Simulation summary

| compound | space group | theory | current spin polarization [%] | smallest principal plasma frequency [eV] | ω_p (maximum over directions) [eV] | resistivity–mean free path product [10⁻¹⁶ Ω m²] | product of bulk resistivity and mean free path along the most favourable axis [10⁻¹⁶ Ω m²] | ρλ along the worst axis [10⁻¹⁶ Ω m²] |
|---|---|---|---|---|---|---|---|---|
| AlGaCu4Mn2 | R-3m | r2SCAN | 54 | 6.52 | 7.03 | 10.0 | 9.6 | 10.8 |
| Cu2MnP2 | P-4m2 | r2SCAN | 83 | 4.65 | 5.16 | 12.7 | 12.3 | 13.7 |
| C15 Co2Ti | - | r2SCAN | 48 | 3.28 | 3.28 | 14.1 | 14.1 | 14.1 |
| L12 GaFe3 | Pm-3m | r2SCAN | 13 | 3.73 | 3.73 | 16.3 | 16.3 | 16.3 |